Simulation summary

Calculations on Ba2ScNbO6 (P4/mmm, no. 123) with AM05 (remark: doubtful: it includes the strain energy of another functional's geometry) yield an energy of formation of -3.05 eV/atom.

With PBE, we obtain for Sn2CSi (R3m) a lattice constant a of 3.921 Å, a lattice constant c of 19.70 Å, a density of 5.270 g/cm³, a mean distance to the nearest neighbour of 2.172 Å, a shortest distance from Si to its first shell of neighbours of 1.897 Å and a longest distance from Si to its first shell of neighbours of 1.897 Å.